## tetragonal BaSr₃Ni₄Si₄ [I4mm], under 4 GPa
r²SCAN results
unit-cell edge length a: 5.758 Å
unit cell dimension c: 14.60 Å
density: 5.128 g cm⁻³
mean nearest-neighbor separation: 2.581 Å
d_min(Ba–first shell): 3.220 Å
longest center-to-vertex distance in the Ba coordination polyhedron: 3.778 Å

## Ca2SnF8 [C2/m], on the lattice of Sr2SnF8
HSE06 results
remark: without LO-TO splitting
maximum zone-center phonon frequency (no LO-TO splitting): 561 cm^-1

## tetragonal Pb₄ZnS₅ [I4̄m2]
PBEsol results
remark: without LO-TO splitting
maximum zone-center phonon frequency (no LO-TO splitting): 258 cm^-1

## orthorhombic YAgHfS₄ [Imma]
PET-OMAD-S+D3(BJ) (machine-learned potential) results
volume per atom: 21.8 Å^3/atom

## monoclinic Sn₂As₂Te₅ [Cm]
r²SCAN results
lowest zone-center optical phonon frequency (negative if imaginary): -78.56 cm^-1

## hexagonal Sc₄C₂SSe [P6̄m2]
PBEsol results
unit-cell edge length a: 3.435 Å
unit cell dimension c: 12.02 Å
density: 4.256 g cm⁻³
mean nearest-neighbor separation: 2.410 Å

## CaCu5-type SrPt₅, (101̄0) plane strained biaxially by +2.4%, remaining dimensions unchanged
LAK results
density of electronic states g(E) within roughly 0.2 eV on either side of the Fermi level: 0.611 states/eV per atom

## CaCrBr5Cl [P1]
rVV10 results
B0: 18 GPa

## monoclinic Gd₂Si₂O₇ [C2/m], (100) in-plane biaxial strain of +1.5%
MACE-MPA-0 (machine-learned potential) results
total energy per atom referenced to zero strain: 3.647 meV atom⁻¹
mean in-plane normal stress in the tension-positive convention: 2.818 GPa

## monoclinic BaAgBiSeS₂ [Pm]
PBEsol results
remark: doubtful
hole eff. mass (directional harmonic avg.): 1.713 m_0

## Ge3Si7 [R3m], +0.75% biaxial strain in the (0001) plane
HSE06 results
lowest zone-center optical phonon frequency (negative if imaginary): 66.57 cm^-1

## orthorhombic TiRh₅ [Cmmm], -1% [001] uniaxial strain
HSE06 results
lowest zone-center optical phonon frequency (negative if imaginary): 135.8 cm^-1